Crystal & Space group & System & Method & Surface energy per unit area [J m-2] \\
\hline
thorium titanium oxide ThTiO4 & I41/amd & (310) facet & r2SCAN+rVV10 & 1.1 \\
TiP2S6 & Fdd2 & (111) facet & r2SCAN+rVV10 & 0.2 \\
Ti3Zn3N & Fd-3m & (111) surface & r2SCAN+rVV10 & 2.2 \\
intermetallic TcIr2 & Cmcm & (130) facet & r²SCAN & 3.1 \\
hafnium zirconium nitride HfZr5N3 & Cmmm & (391) facet & r²SCAN & 2.2 \\
strontium zinc germanide Sr3Zn4Ge4 & Immm & (114) facet & r²SCAN & 0.8 \\
barium chromium tin sulfide Ba17Cr12SnS36 & P1 & (110) facet & r²SCAN & 0.6 \\
intermetallic RbAu2Bi4 & P42/mnm & (201) facet & r2SCAN+rVV10 & 0.5 \\
CaLa2GeO6 & P21/c & (112) facet & r²SCAN & 0.9 \\
monazite-type NdAsO4 & - & (021) facet & r²SCAN & 0.8 \\
indium gallium phosphide In3GaP4 & I-42m & (110) facet & r2SCAN+rVV10 & 0.9 \\
zirconium titanium germanide ZrTi2Ge & P42/n & (001) facet & r2SCAN+rVV10 & 2.1 \\
realgar (As4S4) & P21/c & (001) surface & r2SCAN+rVV10 & 0.2 \\
hafnium rhodium carbide HfRh3C & Pm-3m & (211) facet & r2SCAN+rVV10 & 1.5 \\
Sr16WSi7O32 & P1 & (100) surface & r²SCAN & 0.8 \\
Sc2FeAl4Si2 & I4/mmm & (001) surface & r²SCAN & 1.0 \\